Calculated properties

## ThRb3F7 in #8
r2SCAN meta-GGA results
effective mass of electrons at an angle of 13° to the normal of the (100) plane: 0.72 m0
effective electron mass m*e (⊥ to that direction): 0.64 m0

## Pa2Np2S7 in Cm
r2SCAN meta-GGA results
electron effective mass along b: 0.93 m0
electron mass parallel to the c-axis: 4.1 m0

## MnBiTlF6 in #163
r2SCAN+U results
ab-plane effective electron mass: 2.8 m0
electron mass parallel to the c-axis: 2.4 m0

## CeLi5Te4 in #71
r2SCAN+rVV10 results
electron effective mass me* along the a direction: 6.1 m0

## Cu2NiSnSe4 in P1
r2SCAN meta-GGA results
me* at 7° from the (010) plane normal: 3.0 m0
electron mass 7° off the a-axis: 4.2 m0
me* at 6° from the ab-plane normal: 5.5 m0

## manganese thiophosphate in #12
r2SCAN+rVV10 results
electron mass 2° off the a-axis: 0.81 m0
electron effective mass along b: 0.86 m0
me* at 2° from the ab-plane normal: 7.9 m0

## Tl2Ni(H2P2O7)2·2H2O in #2
r2SCAN+U+rVV10 results
electron effective mass along an axis tilted 21 degrees from [01−1]: 4.0 m0
electron effective mass along an axis tilted 21 degrees from [111]: 4.7 m0
electron effective mass along an axis tilted 18 degrees from [1−1−1]: 6.6 m0

## C7H7N2O8Pr in P-1
r2SCAN+rVV10 results
electron mass 3° off the a-axis: 2.6 m0
me* at 6° from the ab-plane normal: 14 m0
electron effective mass at 12° from the b axis: 41 m0